First-principles data

PBEsol ΔSCF on r2SCAN+rVV10 geometries run on bare RuAl (110) substrate, surface Ru atom (bonded to H, 6 Al and 4 Ru, and to C of the adsorbate; 0.1 Å above the adsorbate-free surface's top heavy atom) beside reacted ZnEt2 (split into C2H5Zn (on Ru) and C2H5 (on Ru)), surface coverage 1.00 nm⁻² (remark: its lab check passed, but had no case like this; its calibration, in a metal, may not carry over; other products may be lower) finished: Ru 3d5/2 core-electron binding energy (CEBE) from EF on a scale anchored to one measured line = 278.77 eV
PBEsol ΔSCF on r2SCAN+rVV10 geometries run on Ru(0001) surface with a 1/4 ML p(2×2) oxygen adlayer in hcp hollow sites, surface Ru atom (bonded to H, O and 9 Ru, and to Si of the adsorbate; 1.0 Å below the adsorbate-free surface's top heavy atom; one of 2 alike) beside reacted SiH3(NMe2) (split into C2H7NSi (on Ru) and 2 × H (on Ru)), surface coverage 0.99 nm⁻² (remark: its lab check passed, but had no case like this; other products may be lower) finished: Ru 3d5/2 core-electron binding energy (CEBE) from EF on a scale anchored to one measured line = 279.93 eV, Ru 3d5/2 BE shift from the substrate signal = -0.06 eV
PBEsol ΔSCF on r2SCAN+rVV10 geometries run on bare NiSi (010) substrate (Pnma axes, b < a, c), Ru atom (bonded to 4 O, and to Ni of the surface) of intact adsorbed RuO4, surface coverage 0.89 nm⁻² (remark: its lab check passed, but had no case like this; the thin slab distorts; the surface is metastable, as it has a lower form; partly dissociated, with a bond stretched by over 18%; its calibration, in a metal, may not carry over; at best metastable, as a reacted form is lower; about the mean of a spin-split line; less sure for a transition metal in a compound) finished: Ru 3d5/2 core-electron binding energy (CEBE) from EF on a scale anchored to one measured line = 280.69 eV
RPBE ΔSCF on r2SCAN+rVV10 geometries run on adsorbate-free Ir (111) facet, Ru atom (in O3Ru; bonded to 3 O, and to Ir of the surface) of reacted RuO4 (split into O3Ru (on Ir) and O (on Ir)), surface coverage 0.98 nm⁻² (remark: its lab check passed, but had no case like this; its calibration, in a metal, may not carry over; other products may be lower; less sure for a transition metal in a compound) finished: Ru 3d5/2 core-electron binding energy (CEBE) from EF on a scale anchored to one measured line = 281.73 eV
r2SCAN ΔSCF on r2SCAN+rVV10 geometries run on fully H-covered Si(111) (one terminal H per top Si), Ru atom (in H2O4Ru; bonded to 4 O, and to 3 Si of the surface) of reacted RuO4 (split into Ru (on Si), 2 × OH (with H from the slab, on Si) and 2 × O (on Si)), surface coverage 0.87 nm⁻² (remark: its lab check passed, but had no case like this; its calibration, in a metal, may not carry over; other products may be lower; less sure, as electrons probably drifted into a level that the hole pulls down; less sure for a transition metal in a compound) finished: Ru 3d5/2 XPS binding energy referred to the vacuum level of the surface before adsorption and calibrated to a single measured peak = 283.39 eV